DFT results

At the PBEsol level, the point defect Mg_W in orthorhombic WP2 (1/12 substitution) shows a DOS within ~0.4 eV of EF of 0.219 states/eV per atom. At the r²SCAN level, the point defect Fe_Mn in Mn4Ir7Ge6 in Im-3m (1/8 substitution) (remark: not the ground state) shows a DOS within ~0.4 eV of EF of 0.475 states/eV per atom, a spin polarisation near the Fermi level of 3.43 %, a total magnetization of the cell of 36.95 μ_B and a largest local magnetic moment (spin contribution) of 4.293 μ_B.